Simulation summary

1. CoNiAlSi2 in Cm: DFT-LDA (remark: doubtful: it includes the strain energy of another functional's geometry) ΔE relative to the P2/c configuration 4.232 meV atom⁻¹
2. orthorhombic Ge1 Sn3 Te4 in Fmmm, orthorhombic: HSE06 hybrid DFT (remark: doubtful: it includes the strain energy of another functional's geometry) ΔE relative to the P2/c configuration 2.512 meV atom⁻¹
3. InTaO4 in P21212: MS2 (remark: doubtful: it includes the strain energy of another functional's geometry) ΔE relative to the P2/c configuration 77.73 meV atom⁻¹
4. orthorhombic scandium tantalate in Pnc2, orthorhombic: r2SCAN meta-GGA ΔE relative to the P2/c configuration 17.14 meV atom⁻¹
5. VTaS4 in P-1: r²SCAN+SOC (remark: doubtful: it includes the strain energy of another functional's geometry) ΔE relative to the P2/c configuration -1.327 meV atom⁻¹
6. orthorhombic Hg1 In4 Te3 in Pmmm, orthorhombic: OFR2 (remark: doubtful: it includes the strain energy of another functional's geometry) ΔE relative to the P2/c configuration 19.87 meV atom⁻¹
7. GaTaO4 in P1: GGA-PBEsol ΔE relative to the P2/c configuration 39.61 meV atom⁻¹
8. monoclinic Al1 Ga1 Nb2 in C2/c, monoclinic: MACE-MPA-0 (machine-learned potential) ΔE relative to the P2/c configuration 2.960 meV atom⁻¹
9. orthorhombic Mo1 O4 Pt1 in Pnc2, orthorhombic: PET-MAD-S 1.6 (machine-learned potential) ΔE relative to the P2/c configuration 4.460 meV atom⁻¹
10. orthorhombic Se4 W1 Zn1 in P21212, orthorhombic: PET-OMAD-S (machine-learned potential) ΔE relative to the P2/c configuration -19.89 meV atom⁻¹
11. ZnWO4 in Pnc2: HSE06 hybrid DFT ΔE relative to the P2/c configuration 65.29 meV atom⁻¹
12. monoclinic Au1 Ca1 Cu1 Sn2 in Cm, monoclinic: HSE06 hybrid DFT (remark: doubtful: it includes the strain energy of another functional's geometry) ΔE relative to the P2/c configuration -4.687 meV atom⁻¹